ZnCr2Te4 in Fd-3m, (100) face, 2 Te termination above 2 Cr
functional: r²SCAN+rVV10
work function: 5.15 eV

La5ZnTe4 in I4/m, (100) face, Te termination above La
functional: r²SCAN+rVV10
work function: 2.93 eV

Sr3Hg2 in P4/mbm, (110) face, Hg termination above 2 Sr
functional: r2SCAN meta-GGA
work function: 2.84 eV

CaBe2Ge2-type SrPd2Sb2, (101) face, PdSb termination above PdSb and PdSb
functional: r2SCAN meta-GGA
work function: 4.81 eV